Computed values

compound & symmetry & case & theory & remark & result \\
\hline
Ti$_3$Ir$_2$CuGaAl$_2$ & Amm2 & neutral point defect $\mathrm{Ga_{Ir}}$, 27-atom supercell & WC & - & DOS within ~0.4 eV of E$_F$ 0.578 states/eV per atom \\
VPd$_3$Cu$_2$ & P4/mmm & - & PET-MAD-S 1.6 (machine-learned potential) & - & shear modulus (VRH average) 67.83 GPa; VRH Young's modulus 177.3 GPa; stiffness matrix element C11 251.2 GPa; stiffness matrix element C12 76.51 GPa; stiffness matrix element C13 131.1 GPa; stiffness matrix element C33 200.2 GPa \\
PtBr2I2 & P-1 & neutral I-on-Br antisite (site 1 of 2), 30-atom cell, from the pure elements & MACE-MPA-0+D3(BJ) (machine-learned potential) & - & defect formation energy 0.14 eV \\
Hf$_4$Zr$_3$N$_8$ & C2/m & point defect $\mathrm{Sc_{Zr}}$ (site 2 of 2), substitution level 1/6 & DFT-HSE06 & doubtful & ΔE$_{sub}$ -0.45 eV \\
AgIn3Sb2Te2 & P-4m2 & Al substituting for In (next to 2 Sb and 2 Te), 1 in 12 & DFT-r2SCAN & - & cell length a 4.587 Å; c-axis length 13.03 Å; mean distance between the dopant and its 4 nearest neighbours 2.684 Å; per-atom volume change ΔV/V$_0$ -1.217 % \\
Zr$_2$FeRuCo$_8$ & P$\bar{4}$m2 & - & SOGGA11 & - & computed bandgap 0.00 eV \\
LaPd2Sn2 & C2/m & (010) surface, 13.6 Å film & v2-sregTM & - & DOS within ~0.2 eV of E$_F$ 0.563 states/eV per atom \\
TiTa2Ge6 & C222 & - & DFT-r2SCAN & - & cell length a 4.935 Å; b-axis length 8.573 Å; c-axis length 6.767 Å; mass density 9.808 g/cm³; ⟨d$_{NN}$⟩ 2.657 Å; average distance from Ge to its 10 nearest neighbors 2.779 Å \\
Y$_3$FeAg & P2$_1$/m & (010) surface, 3.8 Å thick layer & DFT-HSE06 & - & DOS within ~0.2 eV of E$_F$ 0.608 states/eV per atom \\
Ru2Co3 & - & (001) film, about 13 Å thick ({110} on the underlying cubic axes), with Ir for the outermost Ru & DFT-PBEsol & - & DOS within ~0.2 eV of E$_F$ 1.503 states/eV per atom; spin polarization near E$_F$ -21.70 %; max. atomic spin moment m$_s$ 1.566 μB \\
La$_2$PdO$_2$ & I4/mmm & (100) surface, 7.9 Å thick layer & DFT-r2SCAN & - & ⟨d$_{NN}$⟩ 2.381 Å; film thickness (nucleus to nucleus) 6.338 Å; shortest interatomic distance d$_{min}$ 2.284 Å \\
Sc$_4$AgZn$_2$In & R$\bar{3}$m & point defect $\mathrm{Sn_{Zn}}$, substitution level 1/8 & r2SCAN+SOC & - & DOS within ~0.4 eV of E$_F$ 0.735 states/eV per atom \\